DFT results

r2SCAN on r2SCAN+rVV10 geometries predicts that a free-standing (010) slab of nonpolar orthorhombic (Pbcn) ZrO2 with 8 cation layers (indexing cell: 5.0 × 5.6 × 5.2 Å, adsorbates: none) (remark: not checked against measurements; the Pbcn crystal isn't quite a minimum; it may have no barrier to the lower form; only metastable) has a surface energy (mean of both faces) of 2.6 J/m2 and an energy relative to the bulk monoclinic (P21/c) phase of 652.9 meV per cation.
transition-state theory on rev-vdW-DF2 with r2SCAN+rVV10's prefactor predicts that a Mn monomer on bare TaC(100) (remark: the same calculation in r2SCAN+rVV10 missed its lab check on barriers) has a rate per path of hopping in the easiest direction (25 °C) of 4.9e+08 s⁻¹, a rate per path of hopping in the easiest direction (100 °C) of 2.2e+09 s⁻¹, a rate per path of hopping in the easiest direction (250 °C) of 1.2e+10 s⁻¹ and a rate per path of hopping in the easiest direction (400 °C) of 3e+10 s⁻¹.
r2SCAN+rVV10//rev-vdW-DF2 gives the reaction CHOH* → HCO* + H* on Al/Cu-terminated η2-CuAl(001) (axes b < c < a) (remark: not checked against measurements) a reaction energy (each species adsorbed separately) of -0.54 eV.
PBEsol predicts that intragranular diffusion of Sc in bulk Al (remark: the same calculation in r2SCAN missed its lab check) has an energy of the substitutional Sc above the most stable state of Sc there of 0.00 eV and an energy of the pair of substitutional Sc and a vacancy on Al sites above the most stable state of Sc there of 0.69 eV.